| Crystal | Case | Method | Remark | Result |
|---|---|---|---|---|
| dehydrated amorphous SiO₂ with 1.4 free OH groups per nm² and strained, exposed Si atoms | reaction SiH3Cl → SiH3* + Cl*, 1.45 nm² of surface per supercell | HSE06-D3(BJ)//r2SCAN+rVV10 | not checked against measurements; one patch of a glass that a learned potential made; the slab has a lower form | energy of the adsorbed products relative to the separated reactants -3.17 eV |
| reaction HCl* + O* → OH* + Cl* on Si-terminated Mo₅Si₃(110) | - | rev-vdW-DF2 | not checked against measurements | surface reaction energy ΔE, each adsorbate in its own cell -1.19 eV |
| TaBr₅* + AlCl₃* → AlBrCl₃* + TaBr₄* on Al₃Ta(110) (Al termination) | - | r2SCAN+rVV10//rev-vdW-DF2 | this method puts whole depositions too far uphill | surface reaction energy ΔE, each adsorbate in its own cell -0.75 eV |
| scission of SiF₂N(CH₃)₂* into SiFN(CH₃)₂* and F* on the (100) face of the δ phase of Ni₂Si terminated by Ni (axes b < a < c) | - | r2SCAN+rVV10//rev-vdW-DF2 | not checked against measurements | surface reaction energy ΔE, each adsorbate in its own cell 0.69 eV |
| dissociation of adsorbed Ru(CH₂CHCHCH₂) into adsorbed Ru(CH₂CHCHCH) and H on Ru(101̄1) | - | rev-vdW-DF2 | this method puts whole depositions too far uphill | surface reaction energy ΔE, each adsorbate in its own cell -0.37 eV |
| bare W(110) surface | reaction HfCp(NMe2)3 → C11H22HfN3* + H* (by C-H scission; HfCp(NMe2)3 = (cyclopentadienyl)tris(dimethylamido)hafnium) at a full inhibitor layer of (dimethylamino)trimethylsilane (bound by SiMe3(NMe2) → SiC5H14N* + ½ H2; 2.0 per nm²), less one molecule per cell,, 1.48 nm² of surface per supercell | r2SCAN+rVV10 | not checked against measurements | energy of the adsorbed products relative to the separated reactants -2.89 eV |
| Ir(111) with 3.9 F/nm² on the terrace | etch step *IrF5 + *F → IrF6(g) (the Ir is an adatom, and takes F from the terrace), periodic surface cell, 1.02 nm² in area | RPBE//r2SCAN+rVV10 | not checked against measurements; the open-shell product is less sure | overall reaction energy to the desorbed products 0.75 eV; ΔE_des of the volatile product from its most stable adsorbed configuration located 0.78 eV |
| dissociation of adsorbed AlCl₃ into adsorbed AlCl₂ and Cl on Mo(111) | - | rev-vdW-DF2 | this method puts whole depositions too far uphill | surface reaction energy ΔE, each adsorbate in its own cell -0.19 eV |
| fluorinated α-Al₂O₃(0001) with 15.3 F/nm² | ligand transfer F* + AlCl(CH3)2 → Cl* + AlF(CH3)2, which hands Cl to a top Al atom (originally bonded to 3 O and 3 F; already with 2 Cl in place of as many F), periodic surface cell, 1.37 nm² in area | RPBE//r2SCAN+rVV10 | not checked against measurements; a surface atom is also pulled from its site; the product has a lower form | reaction energy from the separated reactants to the separated products 0.27 eV; desorption energy of the gaseous reaction product 0.78 eV |
| Si0.5Ge0.5(100)-(2×1), with one F on each dimer atom | etch step (*Si)2GeF2 → the surface without it + GeF2(g) (GeF2 leaving; once the site has reacted with 1 F2), at a site where one Ge atom starts bonded to F at 1.72, F at 1.77, Si at 2.39, Si at 2.40 Å, 1.22 nm² cell | rev-vdW-DF2//r2SCAN+rVV10 | r2SCAN+rVV10 missed its lab check on desorption; one random arrangement of the alloy | overall reaction energy to the desorbed products 1.79 eV; desorption energy of the gaseous reaction product 0.78 eV |
| bare Cu(111) surface | reaction HfCp(NMe2)3 → C11H22HfN3* + H* (by C-H scission; HfCp(NMe2)3 = (cyclopentadienyl)tris(dimethylamido)hafnium) at a full inhibitor layer of pivalic acid (bound by tBuCOOH → C5H9O2* + ½ H2; 3.4 per nm²), less one molecule per cell,, 1.48 nm² of surface per supercell | rev-vdW-DF2//r2SCAN+rVV10 | not checked against measurements; the inhibitors move aside, over an unknown barrier | energy of the adsorbed products relative to the separated reactants 0.01 eV |
| the reaction cyclo[C(CH2CH3)(Si)CHCHCHCH]* → (EtCp)* + Si* on Si-terminated CoSi2(111) | - | r2SCAN+rVV10//rev-vdW-DF2 | not checked against measurements | surface reaction energy ΔE, each adsorbate in its own cell 0.00 eV |
| the reaction Hf(NH)Cl4* → Hf(NH)Cl3* + Cl* on Hf/N-terminated HfN(100) | - | RPBE//rev-vdW-DF2 | this method puts whole depositions too far uphill; the program warned about an electronic state | surface reaction energy ΔE, each adsorbate in its own cell -0.41 eV |
| dissociation of CH₃CH₂CH₂C* into CH₃CH₂CHC* and H* on Si-terminated hexagonal MoSi₂(101̄1) | - | rev-vdW-DF2 | not checked against measurements | surface reaction energy ΔE, each adsorbate in its own cell -0.17 eV |
| reaction RhCl₃* + B* → RhCl₂* + BCl* on the Rh(111) surface | - | RPBE//rev-vdW-DF2 | this method puts whole depositions too far uphill | surface reaction energy ΔE, each adsorbate in its own cell -0.87 eV |
| reaction Al(C2H5)2(EtCp)* → Al(C2H5)(EtCp)* + C2H5* on Al-terminated RuAl(100) | - | RPBE//rev-vdW-DF2 | this method puts whole depositions too far uphill | surface reaction energy ΔE, each adsorbate in its own cell -0.23 eV |
| MoO(OH)N* → MoO₂N* + H* on the Mo/N-terminated β-Mo₂N(001) surface | - | rev-vdW-DF2 | this method puts whole depositions too far uphill | surface reaction energy ΔE, each adsorbate in its own cell -0.40 eV |
| decomposition of chemisorbed or physisorbed CH₃O to surface-bound CH₃ and O on N/Ti-terminated TiN(100) | - | RPBE//rev-vdW-DF2 | not checked against measurements | surface reaction energy ΔE, each adsorbate in its own cell -0.20 eV |
| a-Si₃N₄ surface bearing 4.3 NH₂ groups and 4.3 NH groups per nm² | reaction N-H* + Ru(EtCp)2 → N-Ru(EtCp)* + EtCpH (Ru(EtCp)2 = bis(ethylcyclopentadienyl)ruthenium) at a full inhibitor layer of acetic acid (bound by AcOH + NH2* → C2H3O2* + NH3; 4.3 per nm²), 1.16 nm² of surface per supercell | rev-vdW-DF2//r2SCAN+rVV10 | not checked against measurements; its edge-sharing tetrahedra may be unusually reactive; one patch of a glass that a learned potential made; the slab has a lower form | energy of the adsorbed products relative to the separated reactants 1.56 eV; reaction energy from the separated reactants to the separated products 2.21 eV |
| the reaction Cu(hfac)(vtms)* → Cu(hfac)* + vtms* on Al-terminated θ-CuAl2(001) | hfac: hexafluoroacetylacetonate, vtms: vinyltrimethylsilane, SiC5H12 | rev-vdW-DF2 | this method puts whole depositions too far uphill | surface reaction energy ΔE, each adsorbate in its own cell -1.00 eV |
| otherwise H-passivated 4H-SiC(0001) surface with bilayer-high steps | reaction SiH3* + H* → SiH2* + H2(g) (elimination from an adsorbed fragment; the group's H leaves with the other site's H, and its Si atom bonds to that site) at an atom of a step's edge and the lower terrace's nearest (C-SiH3 and Si-H), slab model with a 2.62 nm² lateral cell | rev-vdW-DF2//r2SCAN+rVV10 | not checked against measurements | reaction energy ΔEr to the isolated products 0.59 eV; surface reaction energy excluding product desorption 0.54 eV; energy cost of desorbing the gaseous product from the surface 0.05 eV |
| Si(111):H with one H per top Si | etch step (*Si)SiH2F → *SiH + SiHF(g) (SiHF leaving), periodic surface cell, 1.15 nm² in area | RPBE//r2SCAN+rVV10 | r2SCAN+rVV10 missed its lab check on desorption | overall reaction energy to the desorbed products 1.92 eV |
| *AlH(CH₃)I → *AlH(CH₃) + *I on Al₃Ti(110) (Al-terminated) | - | RPBE//rev-vdW-DF2 | this method puts whole depositions too far uphill | surface reaction energy ΔE, each adsorbate in its own cell 0.00 eV |
| the reaction AlBr2I* → AlBr2* + I* on Al-terminated γ-TiAl(110) | - | rev-vdW-DF2 | this method puts whole depositions too far uphill | surface reaction energy ΔE, each adsorbate in its own cell -0.02 eV |
| hydroxylated (1̄11) surface of monoclinic HfO₂, with 2.3 terminal OH, 2.3 bridging OH and 2.3 H₂O per nm² | etch step HBr(g) → Br (on 1 Hf) + H (on 1 O) (HBr splitting its H-Br bond, starting over Hf and O), periodic surface cell, 1.31 nm² in area | HSE06-D3(BJ)//r2SCAN+rVV10 | not checked against measurements | reaction energy ΔEr from the isolated reactants to the product -1.73 eV; ΔE of the same dissociation (separated reactants → most stable product found, not necessarily bonded as written) -1.81 eV |
| the reaction AlHI* → AlH* + I* on Al/Sc-terminated Al3Sc(111) | - | optB88-vdW//rev-vdW-DF2 | this method puts whole depositions too far uphill | surface reaction energy ΔE, each adsorbate in its own cell -0.12 eV |
| reaction Co(EtCp)* + H* → Co* + EtCpH* on Al/Co-terminated CoAl(110) | EtCpH: 1-ethylcyclopentadiene | RPBE//rev-vdW-DF2 | this method puts whole depositions too far uphill; may include the slab's own magnetism; the program warned about an electronic state | surface reaction energy ΔE, each adsorbate in its own cell 1.38 eV |
| HCO(ads) → CH(ads) + O(ads) on ε-TaN(101̄1) (N termination) | - | rev-vdW-DF2 | not checked against measurements | surface reaction energy ΔE, each adsorbate in its own cell -1.44 eV |
| *CH₂N → *CH₂ + *N on Mo₃Si(110) (Si-terminated) | - | RPBE//rev-vdW-DF2 | not checked against measurements | surface reaction energy ΔE, each adsorbate in its own cell 0.36 eV |
| amorphous InGaZnO₄ with an areal OH density of 6.9 groups/nm² | reaction O-ZrCl3* + H2O → O-ZrCl2(OH)* + HCl (co-reactant's ligand exchange; following O-H* + ZrCl4 → O-ZrCl3* + HCl; the grafted Zr is bonded to one O and one OH of the surface), slab model with a 1.16 nm² lateral cell | r2SCAN+rVV10 | not checked against measurements; one patch of a glass that a learned potential made; other bonds change too; the reference surface relaxed to a lower form | reaction energy from separated reactants to separated products 0.50 eV; reaction energy excluding product desorption (separated reactants to adsorbed products) 0.11 eV; energy cost of desorbing the gaseous product from the surface 0.38 eV |
| reaction tmeda* → CH3N(CH3)CH2CHN(CH3)CH3* + H* on Co(0001) | tmeda: tetramethylethylenediamine | optB88-vdW//rev-vdW-DF2 | not checked against measurements | surface reaction energy ΔE, each adsorbate in its own cell -0.11 eV |
| amorphous Ta2O5 with 4.7 OH per nm² | reaction O-[C5H13O2Si]* + Hf(NMe2)4 → O-Hf(NMe2)3* + [C5H13O2Si]NMe2 (Hf(NMe2)4 = tetrakis(dimethylamido)hafnium) at a full inhibitor layer of trimethoxy(propyl)silane (bound by Si(nPr)(OMe)3 + H* → SiC5H13O2* + CH4O; 1.6 per nm²), less one molecule per cell,, 1.27 nm² cell | r2SCAN+rVV10 | not checked against measurements; one patch of a glass that a learned potential made; other bonds change too; the slab has a lower form | energy of the adsorbed products relative to the separated reactants -0.14 eV; reaction energy from the separated reactants to the separated products -1.48 eV |